Calculated properties

## surface reaction SiHCH$_{3}$_ads → CH$_{3}$_ads + SiH_ads on tetragonal MoSi$_{2}$(112), Si termination
rev-vdW-DF2 results
C-Si distance in the transition state (breaking bond): 2.12 Å
magnitude of the transition state's imaginary frequency (rigid slab): 182 cm-1
net Bader charge on the adsorbate in the transition state: -0.19 e
zero-point correction to the forward barrier: -0.05 eV

## SnCl$_{4}$ on hydroxylated monoclinic ZrO$_{2}$($\bar{1}$11) with 4.5 bridging OH per nm², coverage 0.75 per nm², intact
r2SCAN+rVV10 results
remark: a bond of the surface opens
deformation energy of the surface: 1.72 eV
deformation energy of the adsorbate: 1.96 eV
interaction energy of the deformed adsorbate and surface: -6.43 eV
nonlocal dispersion term of the adsorption energy: -0.58 eV
zero-point energy change on adsorption: 0.03 eV
highest harmonic wavenumber of the adsorbate: 363 cm-1

## a-InGaZnO (In:Ga:Zn = 2:1:1), O atom (bonded to 1 In, 1 Ga and 1 Zn; to 1 In, 2 Ga and 1 Zn without the defect; 2.80 Å from the defect) at interstitial H (charge -1; as H on metal; nearest metals Ga at 1.9 Å, In at 2.0 Å, Zn at 2.5 Å, In at 3.0 Å and In at 3.1 Å)
DFT (r2SCAN) results
remark: such values missed their lab check; a learned potential made the glass; usually not the lowest form at this charge
quadrupole coupling C_Q of ¹⁷O: 4.07 MHz
field-gradient asymmetry η: 0.76

## reaction of SiH$_{2}$Cl$_{2}$ with N$_{2}$H$_{4}$ to form SiH$_{2}$ClNHNH$_{2}$ and HCl in the gas phase
ωB97X-D3(BJ) results
Si-Cl distance (reacting bond in the first reactant): 2.04 Å
Si-Cl Mayer bond order (reacting bond in the first reactant): 1.18
Hirshfeld charge on the Si in the first reactant: 0.35 e
H-N distance (reacting bond in the second reactant): 1.02 Å
H-N Mayer bond order (reacting bond in the second reactant): 0.99

## CH$_{3}$CH(CH$_{3}$)CH(CH$_{3}$)CH$_{3}$ on the (10$\bar{1}$1) surface of ruthenium
rev-vdW-DF2 results
zero-point energy change on adsorption: -0.06 eV
net Bader charge on the adsorbate: 0.01 e
work function change on adsorption (one adsorbate per 0.93 nm²): -0.82 eV
highest harmonic wavenumber of the adsorbate: 3037 cm-1

## polar o-HfO$_{2}$ with 6.25% of the cations replaced by La and 1.56% of the O sites left vacant as compensation, (111) film at +2% biaxial strain, one quasi-random Hf30La2O63 cell
r2SCAN+rVV10 results
remark: not checked against measurements
mean static permittivity (at fixed strain): 25.3
static permittivity normal to the film (at fixed strain): 23.5
mean optical permittivity: 4.69
static permittivity along the long axis a (at fixed strain): 21.2
static permittivity along b (at fixed strain): 26.1
static permittivity along the polar axis c (at fixed strain): 28.7

## two-atom system of uncharged Ni and Y in free space, lowest electronic state found, classical scattering by the repulsive part of the potential, by centre-of-mass energy
scalar-relativistic PBE0 results
remark: not checked against measurements
momentum-transfer cross section (at 100 eV): 3.65 Å²
momentum-transfer cross section (at 300 eV): 2.35 Å²
momentum-transfer cross section (at 1000 eV): 1.36 Å²
momentum-transfer cross section (at 3000 eV): 0.713 Å²

## gaseous fluorodimethylaluminium (AlMe2F), Al atom (bonded to F and 2 C), isolated molecule
r2SCAN ΔSCF on r2SCAN+rVV10 geometries results
remark: its lab check passed, but lacked some of these elements
core-level Al 2p3/2 binding-energy shift (relative to Al bonded to 3 Cl in gaseous AlCl3): -2.17 eV
initial-state part of the Al 2p3/2 shift (relative to Al bonded to 3 Cl in gaseous AlCl3): -2.67 eV
final-state (screening) part of the Al 2p3/2 shift (relative to Al bonded to 3 Cl in gaseous AlCl3): 0.50 eV

## gaseous TiCl3(NMe2)
PBE0-D3(BJ) results
shortest Ti-Cl distance (centre to ligand): 2.188 Å
longest Ti-Cl distance (centre to ligand): 2.204 Å
Ti-N distance (centre to ligand): 1.826 Å
intrinsic atomic orbital charge on the central Ti: 1.23 e
Bader charge on the central Ti: 2.07 e

## gas-phase reaction MoO2Br2 + Si(OSiH3)3 → MoOBr2 + Si(O)(OSiH3)3, second reactant: a molecular model of an E′ centre, which is a threefold Si with an unpaired electron; surface modeled: silica
PBE0-D3(BJ)//ωB97X-D3(BJ) results
remark: not checked against measurements; the pair has a much lower bound form, so the molecule may stay on the site instead
reaction enthalpy at 298 K: 88.2 kJ/mol

## H interstitial in 2:2:1 (In:Ga:Zn) amorphous In-Ga-Zn oxide, mean over sites
r2SCAN + transition-state theory results
remark: a learned potential made the glass; not checked against measurements
log10 of the lowest-barrier hop's rate per second (charge +1, the proton moves to another O, at 100 °C): 5.2
log10 of the lowest-barrier hop's rate per second (charge +1, the proton moves to another O, at 250 °C): 7.3
log10 of the lowest-barrier hop's rate per second (charge +1, the proton moves to another O, at 400 °C): 8.6

## an isolated pair of neutral Ar and Ba atoms, lowest electronic state found, spin-unrestricted
scalar-relativistic PBE0 results
remark: unlike r2SCAN's
net number of unpaired spins (1 Å apart): 0.00
net number of unpaired spins (1.2 Å apart): 2
net number of unpaired spins (1.3 Å apart): 2
net number of unpaired spins (1.5 Å apart): 0.00